DFT results

Crystal  Space group  Theory  Result
Bi3Se4  #12  r2SCAN+rVV10  electronic DOS at the Fermi energy 0.31 per eV per atom
LiPdCd2  #225  r²SCAN  avg. Bader charge (Li) 0.86 e; avg. Bader charge (Pd) -0.79 e; avg. Bader charge (Cd) -0.03 e
Li4InTcO6  #5  r²SCAN  atomic volume 9.7 Å^3/atom
NaSnF5  C2/c  r²SCAN  atomic volume 15.6 Å^3/atom
Cs2InPu3O12  C2/m  r2SCAN+U  maximum spin moment within an atomic sphere 2.55 μB
PbCrIO6  P312  r²SCAN  net spin moment 0.00 Bohr magnetons per atom
La2SnSb  Cmcm  r2SCAN+rVV10  real part of the dielectric function at 633 nm 7.2; imaginary part of the dielectric function at 633 nm 14
ordered LaOI0.25Cl0.75  #99  r2SCAN+rVV10  avg. Bader charge (La) 2.11 e; avg. Bader charge (O) -1.34 e; avg. Bader charge (I) -0.69 e; avg. Bader charge (Cl) -0.79 e
CuSc6S5  C2/m  r²SCAN  V_zz at the Cu nucleus 0.32 ×10²¹ V/m²; Cu quadrupolar asymmetry parameter η_Q 0.28; magnitude of the Cu quadrupole coupling constant 1.71 MHz; highest Cu NQR frequency 0.865 MHz
NbRuAs  #189  r²SCAN  calculated band gap 0.00 eV
Cr3(P2O7)2  P-1  HSE06  calculated smallest direct band-gap energy E_g,dir 3.39 eV
Ni5O6  C2/m  HSE06  largest absolute integrated magnetization in any Ni atomic sphere 1.69 μB; largest absolute integrated magnetization in any O atomic sphere 0.14 μB
Li2Mg3PuO6  C2/m  r2SCAN shifted to the HSE06 gap  direct absorption edge (α = 1 μm⁻¹) 3.69 eV; calculated absorption threshold measured from the band-gap energy 0.14 eV; direct absorption edge (α = 10 μm⁻¹) 6.42 eV; direct contribution to the absorption coefficient at 589 nm 0.00 per μm; theoretical maximum power conversion efficiency of a 0.5 μm thick solar cell from direct absorption 0.6 %
Cs2Cd2Te2S  C2/m  r2SCAN+rVV10  avg. Bader charge (Cs) 0.78 e; avg. Bader charge (Cd) 0.67 e; avg. Bader charge (Te) -0.87 e; avg. Bader charge (S) -1.17 e
Ba2AlPaO6  Fm-3m  r²SCAN  avg. Bader charge (Ba) 1.57 e; avg. Bader charge (Al) 2.58 e; avg. Bader charge (Pa) 2.84 e; avg. Bader charge (O) -1.43 e
Ca3In2Al  #65  r²SCAN  B_0 39 GPa